DFT results

HSE06 on r²SCAN+rVV10 geometries gives polar orthorhombic Pca2₁ Hf₀.₅Zr₀.₅O₂ with Si on an Hf site paired with a vacant O site at the 180° domain wall on (100) (tetragonal distortion pattern reversed, polar layers aligned, cation layers alternating along c, charge state 0, defect pair at (0, 0, 0) and (0.25, -0.25, 0.25) in the nonpolar parent cell, 3-fold coordinated O site, wall area 51 Å² per pair) (remark: not checked against measurements; the defect partly reverses its neighbours) an absolute difference in defect energy between the two domains of 0.031 eV.